Calculated properties

In₂Se (No. 141) by r²SCAN+rVV10 => L* value 77, a* 3, yellowness (b*) -4, C* (CIELAB color) 5
Rb₂CaCdBr₆ (No. 14) by hybrid DFT (HSE06) => calculated E_g (direct) 4.60 eV, calculated electronic band gap E_g with SOC included 4.42 eV, calculated E_g^dir (with SOC) 4.49 eV
TiNbNi (No. 70) by DFT (r2SCAN) => net magnetization 0.07 μB/atom
LaMg₃As₃ (No. 62) by DFT (r2SCAN) => electron effective mass m* 0.42 m_0
Eu2ScMoO6 (P21/c) by hybrid DFT (HSE06) => largest unsigned sphere-projected magnetic moment among europium sites 6.37 μB, largest unsigned sphere-projected magnetic moment among molybdenum sites 1.06 μB
Cs6TaP4 (P63mc) by r²SCAN+rVV10 => μ_Ta -0.06 μB
Ba₃Au₃Zn₂ (No. 63) by DFT (r2SCAN) => real part of the dielectric function at 633 nm -8.3, ε″(633 nm) 12
MgMnAlS₄ (No. 74) by DFT (r2SCAN) => magnitude of C_Q(Mn) 13.4 MHz, maximum manganese nuclear quadrupole resonance (NQR) frequency 3.91 MHz, electric field gradient V_zz at Al -0.97 ×10²¹ V/m², electric field gradient asymmetry η at the aluminum nucleus 0.41, magnitude of C_Q(Al) 3.43 MHz, maximum aluminum nuclear quadrupole resonance (NQR) frequency 0.999 MHz
YNi₂AsN (No. 63) by DFT (r2SCAN) => electron occupation of the 4d subshell per yttrium atom 1.7, band center ε_4d − E_F of occupied Y states -3.14 eV, electron occupation of the 3d subshell per nickel atom 8.8, band center ε_3d − E_F of occupied Ni states -2.32 eV, electron occupation of the 4s subshell per arsenic atom 1.6, band center ε_4s − E_F of occupied As states -12.65 eV
YScMg (No. 129) by DFT (r2SCAN) => maximum magnesium nuclear quadrupole resonance (NQR) frequency 0.397 MHz
ScPSe (No. 129) by DFT (r2SCAN) => resistivity–mean free path product along the worst axis 99.3 ×10⁻¹⁶ Ω m²
Cs₂AgCdCl₅ (No. 36) by r²SCAN+rVV10 => mean Bader charge on cesium atoms 0.86 e, mean Bader charge on silver atoms 0.55 e, mean Bader charge on cadmium atoms 1.22 e, mean Bader charge on chlorine atoms -0.70 e